First-principles data

With rVV10, we obtain for Nb_Pt in monoclinic platinum ditelluride [C2/m] (1/12 substitution) a substitution energy of 0.56 eV.
With LDA, we obtain for W_Ti in tetragonal Cu4Ga2MnTi [P4/mmm] (1/4 substitution) (remark: doubtful: it includes the strain energy of another functional's geometry) a substitution energy of 2.34 eV.
Calculations on La_Ca in orthorhombic Ca2Cu4MgSi3 [C222] (1/6 substitution) with PET-OMAD-S (machine-learned potential) yield a substitution energy of -0.68 eV.
Calculations on Sb_S (site 1 of 3) in hexagonal gallium(III) sulfide [P6_1] (1/18 substitution) with PBEsol+D3 (remark: doubtful: it includes the strain energy of another functional's geometry) yield a substitution energy of 2.10 eV.
With AM05, we obtain for La_Ba in rhombohedral Ba3Cr2S6 [R-3c] (1/12 substitution) (remark: not the ground state; doubtful: it includes the strain energy of another functional's geometry) a substitution energy of -0.06 eV.
Calculations on Pt_Ir in monoclinic IrMgP [P2_1/c] (1/8 substitution) with r2SCAN+rVV10 yield a substitution energy of 0.09 eV.
With HSE06, we obtain for Cd substituting for Al (13-fold site) in Co3CuAl4 [P4/mmm] (1 in 16) (remark: doubtful: it includes the strain energy of another functional's geometry) a substitution energy of 1.61 eV.
With GGA-PBEsol, we obtain for Sb_Ge (site 2 of 5) in triclinic C9Ge5Si2 [P1] (1/15 substitution) a substitution energy of 1.35 eV.
With LDA, we obtain for Pb_Al in L21 AlAu2Sc (1/8 substitution) (remark: doubtful: it includes the strain energy of another functional's geometry) a substitution energy of 1.17 eV.
With GGA-PBEsol, we obtain for Sn_Al in orthorhombic AlPd2Pt [Fmmm] (1/8 substitution) a substitution energy of 0.91 eV.
With r²SCAN, we obtain for Hg at the Sc position (site 2 of 4) in Sc4Sr3O9 [R3] (sublattice concentration 1/8) a substitution energy of 10.00 eV.
With OFR2, we obtain for Sb_Ge in CuAl2-type iron digermanide (1/16 substitution) (remark: doubtful: it includes the strain energy of another functional's geometry) a substitution energy of 0.59 eV.